Computed values

intermetallic Sm2Co3Ga9 (space group No. 63)
functional: r2SCAN
remark: metallic, and in good metals electrons carry most of the heat
B/G: 1.61
vl: 5.11 km s⁻¹
transverse sound velocity: 2.98 km s⁻¹
mean sound velocity vm: 3.30 km s⁻¹
Debye temperature (ΘD): 393 K
minimum lattice thermal conductivity: 0.98 W/(m K)

intermetallic Zr4PdPt3 (space group No. 6)
functional: r2SCAN
enthalpy of formation: -1.07 eV atom⁻¹